First-principles data

| crystal | case | functional | remark | ΔE_ads (negative means binding) [eV] |
|---|---|---|---|---|
| NF3 adsorbed on Si(100)-(2×1), with one NH2 and one H on each dimer, and every NH2 on the same side of the row | coverage 0.85 per nm², intact | ωB97M-V//r2SCAN+rVV10 | not checked against measurements; at best metastable, as a reacted form is lower in r2SCAN+rVV10 | -0.18 |
| dried amorphous SiO₂ with strained, exposed Si sites, 1.4 free OH/nm² and adsorbed H₂O | non-dissociative adsorption, θ = 0.69 nm⁻² | RPBE-D3//r2SCAN+rVV10 | the same calculation in r2SCAN+rVV10 missed its lab check; one small patch, and a learned potential made the glass; the surface is metastable, as it has a lower form; at best metastable, as a reacted form is lower in r2SCAN+rVV10 | -0.73 |
| NEt3 adsorbed on amorphous HfO2 with 6.7 OH per nm² | non-dissociative adsorption, θ = 0.84 nm⁻² | r2SCAN+rVV10 | not checked against measurements; one small patch, and a learned potential made the glass | -1.11 |
| CH₃ adsorbed at the bare (0001) face of α-Al₂O₃ | non-dissociative adsorption, θ = 0.73 nm⁻² | rev-vdW-DF2//r2SCAN+rVV10 | not checked against measurements | -0.69 |